First-principles data

Task: estimate the CCSD(T)//ωB97X-D3(BJ) result for the electron-attachment-induced fragmentation of vapor-phase Si2H4 into Si2H3⁻ and neutral H (parent molecule: disilene) (remark: not checked against measurements).
Answer: thermochemical reaction threshold ΔE(0 K) 1.18 eV

Q: What does r²SCAN-D4//ωB97X-D3(BJ) give for the dissociative attachment process e + CHF2Br → H⁻ + CF2Br in the gas phase (remark: not checked against measurements)?
A: The thermochemical reaction threshold ΔE(0 K) is 3.34 eV.

Q: What does r²SCAN-D4//ωB97X-D3(BJ) give for the dissociative attachment process e + RuO2 → O⁻ + RuO in the gas phase (remark: not checked against measurements)?
A: The thermochemical reaction threshold ΔE(0 K) is 3.67 eV.

Q: What does PBE0-D3(BJ)//ωB97X-D3(BJ) give for loss of a neutral Mn atom on electron ionization of gaseous Mn(OH) to leave OH⁺ and 2 free electrons (remark: not checked against measurements)?
A: The thermochemical reaction threshold ΔE(0 K) is 16.40 eV.

Task: estimate the r²SCAN-D4//ωB97X-D3(BJ) result for electron-impact cracking of HfH2F2 gas to HfHF2⁺ + H + 2e⁻ (remark: not checked against measurements).
Answer: thermochemical reaction threshold ΔE(0 K) 11.04 eV

Q: What does B2GP-PLYP-D3(BJ)//ωB97X-D3(BJ) give for SiCl3⁻ formation from (SiCl3)2O by gas-phase DEA with loss of neutral SiCl3O (parent molecule: hexachlorodisiloxane) (remark: not checked against measurements)?
A: The thermochemical reaction threshold ΔE(0 K) is 3.12 eV.

Q: What does B2GP-PLYP-D3(BJ)//ωB97X-D3(BJ) give for the gas-phase dissociative electron attachment e⁻ + CoCl(tmeda) → Co(tmeda)⁻ (as loosely held pieces) + Cl (tmeda: tetramethylethylenediamine) (remark: not checked against measurements)?
A: The thermochemical reaction threshold ΔE(0 K) is 5.13 eV.

Q: What does B2GP-PLYP-D3(BJ)//ωB97X-D3(BJ) give for dissociative ionization of gaseous SiH2(OH2) by electron impact to give SiH2 + H2O⁺ + 2 e⁻ (remark: not checked against measurements)?
A: The thermochemical reaction threshold ΔE(0 K) is 13.03 eV.

Q: What does ωB97M-V//ωB97X-D3(BJ) give for the gas-phase EI fragmentation pathway SiF3(NiPr2) + e⁻ → [SiF3]⁺ + NiPr2 + 2e⁻ (remark: not checked against measurements)?
A: The thermochemical reaction threshold ΔE(0 K) is 13.59 eV.

Q: What does ωB97M-V//ωB97X-D3(BJ) give for the gas-phase dissociative ionization e⁻ + SiCpCl2 → SiCpCl⁺ + Cl + 2 e⁻ (remark: not checked against measurements)?
A: The thermochemical reaction threshold ΔE(0 K) is 10.51 eV.

Task: estimate the B2GP-PLYP-D3(BJ)//ωB97X-D3(BJ) result for the gas-phase dissociative ionization e⁻ + AsH(iPr) → As(iPr)⁺ + H + 2 e⁻ (remark: not checked against measurements).
Answer: thermochemical reaction threshold ΔE(0 K) 10.76 eV

Task: estimate the PBE0-D3(BJ)//ωB97X-D3(BJ) result for the dissociative attachment process e + HOCH2CH2OH → H⁻ + HOCHCH2OH in the gas phase (parent molecule: ethylene glycol) (remark: not checked against measurements).
Answer: thermochemical reaction threshold ΔE(0 K) 3.21 eV

Q: What does PBE0-D3(BJ)//ωB97X-D3(BJ) give for electron-attachment-induced fragmentation of gaseous Be(OH) into OH⁻ and a neutral beryllium atom (remark: not checked against measurements)?
A: The thermochemical reaction threshold ΔE(0 K) is 3.09 eV.

Q: What does r²SCAN-D4//ωB97X-D3(BJ) give for the gas-phase dissociative electron attachment e⁻ + MnH(CO)5 → Mn(CO)5⁻ + H (remark: not checked against measurements; the double hybrid and the other functionals disagree)?
A: The thermochemical reaction threshold ΔE(0 K) is -0.02 eV.

Q: What does CCSD(T)//ωB97X-D3(BJ) give for the gas-phase dissociative electron attachment e⁻ + SbH2Et → SbHEt + H⁻ (remark: not checked against measurements)?
A: The thermochemical reaction threshold ΔE(0 K) is 2.08 eV.

Task: estimate the B2GP-PLYP-D3(BJ)//ωB97X-D3(BJ) result for the gas-phase dissociative ionization e⁻ + WOF4(OMe2) → WF4(OMe2)⁺ + O + 2 e⁻ (remark: not checked against measurements).
Answer: thermochemical reaction threshold ΔE(0 K) 14.76 eV